Ag2Ba2SeTeF2 (P4mm), -1.5% biaxial strain in the (100) plane
functional: r2SCAN
volume per atom: 23.3 Å3/atom

GeHfO4 (C2221)
functional: PBEsol
remark: doubtful
reciprocal of the direction-averaged inverse hole effective mass: 2.633 m₀

Sc3AlN4 (I4/mmm), +1% biaxial strain in the (001) plane, other dimensions held
functional: HSEsol
calculated minimum direct band gap: 1.332 eV

Nb3Mo3Al2C4 (P3m1)
functional: HSE06
calculated band gap Eg: 0.00 eV